First-principles data

At the PET-OMat-S (machine-learned potential) level, the (11-20) surface plane of In2AlSb3 [No. 156] (9.1 Å slab) shows a surface energy of 0.39 J m⁻².

At the WC level, the (001) surface plane of Ti3CN2 [No. 71] (9.0 Å slab) (remark: doubtful: it includes the strain energy of another functional's geometry) shows a surface energy of 3.07 J m⁻².

At the DFT (PBE) level, the (10-10) surface of NbReSi [P-62m] (5.9 Å film) shows a surface energy of 2.70 J m⁻².

According to DFT (PBEsol), the (11-20) surface plane of NiTeSe [No. 156] (9.3 Å slab) has a surface energy of 0.76 J m⁻².

According to DFT (PBE), the (110) surface of B2 RuAl [Pm-3m] (6.3 Å film) (remark: doubtful: it includes the strain energy of another functional's geometry) has a surface energy of 2.21 J m⁻².

At the DFT (PBEsol) level, the (100) surface of MgCdZnO3 [P21/m] (5.5 Å film) shows a surface energy of 1.75 J m⁻².

At the PET-OMat-S (machine-learned potential) level, the (100) surface plane of ordered In0.4Ga0.6P0.2As0.8 [No. 119] (6.1 Å slab) shows a surface energy of 0.56 J m⁻².

At the PET-OMat-S (machine-learned potential) level, the (110) surface plane of VCoSi [No. 216] (9.6 Å slab) shows a surface energy of 2.51 J m⁻².